AlSiTe3 in P-31m, no. 162
functional: optB86b-vdW
mean atomic volume: 29.1 Å³ per atom

Hf3CaS6 in C2/m, no. 12
functional: DFT (PBEsol)
mean atomic volume: 21.7 Å³ per atom